Calculated properties

As1 Au2 Cs2 P1 Rb2 (#6) by r2SCAN → E_f -0.6 eV atom⁻¹
Ge1 O8 Sn1 Zr2 (#65) by rSCAN → E_f -2.8 eV atom⁻¹
Bi1 Br6 Li2 Rb1 (#148) by LDA (remark: doubtful: it includes the strain energy of another functional's geometry) → E_f -1.5 eV atom⁻¹
Zr3Mo (Cmmm) by HSE06 (remark: doubtful: it includes the strain energy of another functional's geometry) → E_f 0.1 eV atom⁻¹
In1 Ir1 Nb1 (#189) by HSE06 (remark: doubtful: it includes the strain energy of another functional's geometry) → E_f -0.4 eV atom⁻¹
Ga3B2NSb4 (R3m) by HSE06 → E_f 0.3 eV atom⁻¹
Cr1 Mn1 S6 Ta1 (#8) by HSE06 (remark: doubtful: it includes the strain energy of another functional's geometry) → E_f -0.9 eV atom⁻¹
Cs1 Ga1 H6 Li1 Rb1 (#156) by r2SCAN+SOC → E_f -0.3 eV atom⁻¹